First-principles data

PBEsol gives monoclinic Co-Pd-Ni compound Co2Pd4Ni3 (C2/m) a crystal density of 10.67 g/cm³, a mean nearest-neighbour (NN) spacing of 2.497 Å, a lattice parameter a of 13.45 Å, a lattice parameter b of 2.632 Å, a c of 7.060 Å and a β (conventional cell) of 116.3 degrees.
r²SCAN predicts that monoclinic Lu2Si2S7 (C2/m) has a crystal density of 4.026 g/cm³, a mean nearest-neighbour (NN) spacing of 2.211 Å, a lattice parameter a of 8.552 Å, a lattice parameter b of 10.68 Å, a c of 5.826 Å and a β (conventional cell) of 102.2 degrees.